cubic GaN (110)/cubic Si (110) stack by r²SCAN+rVV10 -> work of interfacial separation 2.80 J m-2, shortest interfacial contact distance 1.78 Å, interfacial dipole energy -0.759 eV
fergusonite LuNbO4 (C2/c, No. 15) by r²SCAN -> atomic volume 12 Å^3/atom
LaOI/SnS2 bilayer by HSE06 with r²SCAN's spin-orbit shift -> computed band gap E_g of SnS2 2.46 eV, computed band gap E_g of LaOI 4.50 eV
cubic Nb3Au (111)/hexagonal ZnS (0001)A [4H polytype] stack by r²SCAN+rVV10 -> shortest interfacial contact distance 2.35 Å, interfacial dipole energy -0.614 eV
KBaHg6 (P-6m2, No. 187), (10-10) surface plane by r²SCAN -> surface energy σ 0.3 J m-2
MoTeSe on Mo0.5W0.5S2 by HSE06 with r²SCAN's spin-orbit shift -> computed band gap E_g of Mo0.5W0.5S2 2.05 eV, computed band gap E_g of MoTeSe 1.59 eV
4H SiC(11-20) on P42/nmc ZrO2(001) by r²SCAN+rVV10 with HSE06 band edges -> valence-band edge of SiC above that of ZrO2 3.04 eV, conduction-band edge of SiC above that of ZrO2 0.486 eV
monoclinic BiS2 (10-1) deposited on rhombohedral YOF (01-12) by r²SCAN+rVV10 with HSE06 band edges -> valence-band edge of BiS2 above that of YOF 2.52 eV, conduction-band edge of BiS2 above that of YOF -2.72 eV
monoclinic Ba2TiO4 (10-1)/cubic PbS (110) stack by r²SCAN+rVV10 -> work of interfacial separation 0.865 J m-2, shortest interfacial contact distance 2.29 Å, interfacial dipole energy -0.830 eV
tetragonal AgInSe2 (110)/cubic ZnTe (110) stack by r²SCAN+rVV10 -> work of interfacial separation 0.889 J m-2, shortest interfacial contact distance 2.42 Å, interfacial dipole energy 0.200 eV
P42/m La2Pd2O5(110) on P42/mnm TiO2(101) by r²SCAN+rVV10 with HSE06 band edges -> valence-band edge of La2Pd2O5 above that of TiO2 1.03 eV, conduction-band edge of La2Pd2O5 above that of TiO2 0.518 eV
cubic Na (100)/tetragonal Ta2B (211) stack by r²SCAN+rVV10 -> work of interfacial separation 1.31 J m-2, shortest interfacial contact distance 2.46 Å, contact potential difference V_CPD -1.91 eV
Fm-3m Pb(111) on P3121 GaPO4(0001), fit 3 by r²SCAN+rVV10 -> shortest interfacial contact distance 2.23 Å, interfacial dipole energy -0.995 eV
ordered PbTe0.8Se0.2 (I4/mmm, No. 139) by r²SCAN+rVV10 -> ΔE_f -0.5 eV per atom
orthorhombic BiNbO4 (010)/orthorhombic Ca3Ti2O7 (110) stack by r²SCAN+rVV10 -> work of interfacial separation 0.856 J m-2, shortest interfacial contact distance 2.23 Å, interfacial dipole energy -0.831 eV
orthorhombic Ta3N5 (110)/orthorhombic BiGaO3 (001) stack by r²SCAN+rVV10 -> work of interfacial separation 1.58 J m-2, shortest interfacial contact distance 1.94 Å, interfacial dipole energy -0.257 eV
trigonal CuScS2 (11-20)/tetragonal AgAlS2 (103) stack by r²SCAN+rVV10 -> work of interfacial separation 0.918 J m-2, shortest interfacial contact distance 2.23 Å, interfacial dipole energy -1.17 eV
orthorhombic Ti3B4 (001) on top of cubic Na2Te (111) by r²SCAN+rVV10 with HSE06 band edges (remark: this method failed a lab check: a barrier's change between two metals on one substrate) -> Schottky barrier height for electrons -0.237 eV, Schottky barrier height for holes 2.96 eV
R-3m Sb(0001) on I41/a CaMoO4(001) by r²SCAN+rVV10 (remark: this method failed a lab check: work of separation) -> work of interfacial separation 0.291 J m-2
α-Co2Si by r²SCAN -> shear modulus 117 GPa, tensile modulus 302 GPa [expt.: Young's modulus 150 GPa]
interface between Ni (001) and Ta-terminated TaN (10−12) (tungsten carbide type) by r²SCAN+rVV10 -> work of separation (WoS) 4.70 J m-2, W_adh (upper limit 2 × metal surface energy) 4.70 J m-2, contact angle 52.1 deg, interface distance d_int 1.08 Å
Fddd TiGe2(111) on C2/c GdNbO4(110) by r²SCAN+rVV10 -> shortest interfacial contact distance 1.90 Å, interfacial dipole energy 1.80 eV
cubic NbN (100)/cubic ThN (111) stack by r²SCAN+rVV10 -> work of interfacial separation 2.67 J m-2, shortest interfacial contact distance 2.47 Å, contact potential difference V_CPD -0.600 eV
C2/m In2Ge2O7(110) on R-3m NaErS2(0001) by r²SCAN+rVV10 with HSE06 band edges (remark: 4f levels left out) -> valence-band edge of In2Ge2O7 above that of NaErS2 -3.30 eV, conduction-band edge of In2Ge2O7 above that of NaErS2 -2.56 eV
BaTaO3 (Pm-3m) by r²SCAN -> shear modulus 101 GPa, tensile modulus 258 GPa
cubic Al (111)/tetragonal Sn (100) stack by r²SCAN+rVV10 -> work of interfacial separation 1.21 J m-2, shortest interfacial contact distance 2.85 Å, contact potential difference V_CPD 0.0484 eV
P4/nmm Bi2OS2(001) on I41/a BaMoO4(001) by r²SCAN+rVV10 with HSE06 band edges -> valence-band edge of Bi2OS2 above that of BaMoO4 2.70 eV, conduction-band edge of Bi2OS2 above that of BaMoO4 -1.88 eV
hexagonal Mg (10-10)/monoclinic GeS2 (001) stack by r²SCAN+rVV10 (remark: this method failed a lab check: work of separation) -> work of interfacial separation 1.13 J m-2
orthorhombic InGaN2 (100) [wurtzite (11-20)] deposited on tetragonal ZnSnP2 (100), coincidence cell 2 by r²SCAN+rVV10 with HSE06 band edges -> valence-band edge of InGaN2 above that of ZnSnP2 -0.993 eV, conduction-band edge of InGaN2 above that of ZnSnP2 -1.12 eV
cubic BaO (100)/orthorhombic BaTiO3 (100) stack by r²SCAN+rVV10 -> work of interfacial separation 3.10 J m-2, shortest interfacial contact distance 1.94 Å, interfacial dipole energy -3.05 eV
C2/c CaAl4O7(11-1) on F-43m CdTe(110) by r²SCAN+rVV10 with HSE06 band edges -> valence-band edge of CaAl4O7 above that of CdTe -2.67 eV, conduction-band edge of CaAl4O7 above that of CdTe 1.92 eV
YOI/BiOBr bilayer by r²SCAN+rVV10 with HSE06 band edges (remark: this method failed a lab check: barrier for holes) -> valence-band edge of BiOBr above that of YOI -1.10 eV